First-principles data

With HSE06 on r²SCAN geometries, we obtain for a Zn atom (bonded to 4 O at 1.92 to 2.00 Å) in amorphous InGaZnO₄ (defect-free, melt-quenched sample 8) (remark: such values missed their lab check; a learned potential made the glass) a ⁶⁷Zn C_Q of -16.1 MHz.